First-principles data

| Formula | Symmetry | Method | Computed bandgap energy [eV] |
|---|---|---|---|
| F2 O6 P2 Ti1 | #164 | HSE06 hybrid DFT | 4.08 |
| SrY2GeN4 | Cmcm | HSE06 hybrid DFT | 2.11 |
| Ag2 Ba8 Pd1 | #12 | r2SCAN meta-GGA | 0.00 |
| La2Be2O5 | C2/c | HSE06 hybrid DFT | 5.67 |